Calculated properties

Q: What does RPBE//rev-vdW-DF2 give for the elementary step cyclo[CCCH₂CHCHCHCHCH]* + O* -> cyclo[CCCH₂CHCCHCHCH]* + OH* on the Rh(100) surface (remark: not checked against measurements)?
A: The ΔEr (each adsorbed species calculated separately) is -0.06 eV.

Q: What does HSE06 hybrid DFT give for interstitial H near the interface of amorphous SiO2 on β-Ga2O3(-201) (1.6 Å into the amorphous SiO2 from interface 2, bonded to 1 O at charge +1, bonded to 1 Ga at charge -1, Fermi level at the VBM of β-Ga2O3, against H2 molecules) (remark: one site in one model; its depth differs with its charge; not checked against measurements)?
A: The defect formation energy in charge state +1 is -4.23 eV.

Task: estimate the ωB97M-V//ωB97X-D3(BJ) result for gaseous Cu(acac)(NCMe) (name: (acetonitrile)(acetylacetonato)copper) (remark: not checked against measurements; the ion may have a lower form).
Answer: adiabatic electron affinity including structural rearrangement of the anion 0.07 eV

Q: What does PBEsol on HSE06 geometries give for the iridium interstitial (Irᵢ) in monoclinic hafnium oxide (charge 0, spin 1/2, about C1 symmetry, nucleus: O with 1 Ir at 2.08 Å and 3 Hf at 2.14 to 2.16 Å, 2.08 Å from the atom with the most spin) (remark: this charge is never the stable one)?
A: The ¹⁷O A_iso is -4.54 MHz, the anisotropic part b of the ¹⁷O hyperfine interaction (A∥ = a_iso + 2b) is -2.73 MHz, the electric quadrupole interaction constant eQV_zz/h of O-17 is -4.26 MHz and the Voronoi atomic spin population ρ is 0.021 electrons.

Task: estimate the r2SCAN meta-GGA result for a nitrogen–sulfur defect pair (N_O–S_O) in zincite (zinc oxide) (charge -1, C1 symmetry, local vibrational mode: the 4th highest of 4, mostly of atoms other than the defect's N, in a phonon gap).
Answer: higher of the kinetic energy distribution (KED) fractions for the 2 zinc atoms 1.91 Å from the defect's nitrogen 0.20, fraction of the mode's kinetic energy on a Zn atom 1.91 Å from the defect's N atom (smaller fraction of 2 such atoms) 0.18, higher of the kinetic energy distribution (KED) fractions for the 2 zinc atoms 1.90 Å from the defect's nitrogen 0.17 and fraction of the mode's kinetic energy on a Zn atom 1.90 Å from the defect's N atom (smaller fraction of 2 such atoms) 0.14

Task: estimate the r²SCAN+rVV10//rev-vdW-DF2 result for WBr5 adsorbed on Si-terminated tetragonal WSi2(112) precovered with 5.6 I per nm² (1.24 nm² cell) (remark: the same calculation in rev-vdW-DF2 missed its lab check on clean surfaces; the surface itself rearranges; the layer has a lower arrangement that the search missed; may include a further rebuilding of the surface; it binds differently on the clean surface).
Answer: change in adsorption energy relative to the clean surface (positive = weaker binding) 3.12 eV

Task: estimate the r²SCAN on r²SCAN+rVV10 geometries result for a freestanding Hf₀.₅Zr₀.₅O₂ membrane with (112) faces and 8 cation layers, derived from the tetragonal P42/nmc polymorph (indexed with a = 3.6 Å, b = 3.6 Å, c = 5.2 Å, Hf and Zr on alternating planes, each surface with 2 × (2 F in place of one O) per 37 Å²) (remark: not checked against measurements; it may have no barrier to the lower form; only metastable).
Answer: surface energy (mean of both faces, relative to the crystal and free HF and H2O at 0 K) -0.7 J/m², relative energy ΔE with the bulk m-phase (P21/c) and isolated HF and H₂O at 0 K as reference states -82.6 meV per cation and absolute electrostatic potential energy difference between the vacuum regions on either side of the slab 0.01 eV

Q: What does r2SCAN meta-GGA give for SiC (silicon carbide) (P6₃mc, no. 186) (6H, (101̄0)[1̄21̄0] shear, all other stress components relaxed)?
A: The strain energy at 21% shear strain is 264.7 meV atom⁻¹, the strain energy at 24.5% shear strain is 346.0 meV atom⁻¹, the strain energy at 28% shear strain is 431.4 meV atom⁻¹, the strain energy at 31.5% shear strain is 517.6 meV atom⁻¹ and the strain energy at 35% shear strain is 602.4 meV atom⁻¹.

Q: What does RPBE give for a single Co adatom on Mo(110) with Sb in a quarter of its top layer (remark: not checked against measurements; the adatom is metastable, as it's lower once it enters or rearranges the surface; functionals disagree on its spin; the added element's arrangement is assumed)?
A: The activation energy for adatom hopping along the easiest direction is 0.877 eV and the activation energy for adatom exchange with a surface atom is 0.244 eV.

Q: What does r²SCAN+rVV10 give for the reaction O-WF5* + HCOOH → O-WF4(O2CH)* + HF (co-reactant's ligand exchange; following O-H* + WF6 → O-WF5* + HF; the grafted W is bonded to one O of the surface) on α-cristobalite SiO2(101) with 4.9 single silanols per nm² (1.63 nm² cell)?
A: The ΔZPE‡ relative to the adsorbed pre-reaction complex is -0.04 eV, the ΔZPE‡ relative to the separated reactants is 0.01 eV, the change in zero-point energy upon adsorption, before any reaction is 0.05 eV and the ΔZPE (separated reactants → separated products) is -0.08 eV.

Task: estimate the RPBE//r²SCAN+rVV10 result for the etch step (*Si)2SiBr2 + Br(g) → (*Si)SiBr3 + *Si• (Br• breaking the Si-Si back bond; once the site has reacted with 1 HBr) on H-terminated Si(100)-(2×1), one H per dimer atom (surface unit cell of 1.18 nm²) (remark: r2SCAN+rVV10 missed its lab check on barriers; a barrierless path may exist; a structure isn't fully relaxed; its electronic state is in doubt; semilocal DFT tends to lower or remove radicals' barriers; the path was followed in a higher electronic state; without the halogen atom's spin-orbit coupling).
Answer: relative energy of the transition state, with the separated reactants as zero -0.62 eV

Q: What does r2SCAN meta-GGA give for an O atom (bonded to 4 Zn; 2.65 Å from the defect) at interstitial H (charge -1; as H on metal; nearest metals Zn at 1.9 Å, In at 1.9 Å, Zn at 2.2 Å, Zn at 2.5 Å and Zn at 3.2 Å) in amorphous InGaZnO_x (In/Ga/Zn molar ratio 1/1/4) (remark: not checked against measurements; a learned potential made the glass; usually not the lowest form at this charge; includes a lasting rearrangement of the glass; without the cell's charged background, about 0.2 eV higher per unit of positive charge; with the core hole its sign may differ)?
A: The O 1s binding energy shift without final-state effects, relative to the O average in the defect-free film is -0.60 eV and the ΔEB(O 1s, initial state) with respect to the same site in the defect-free cell is -0.24 eV.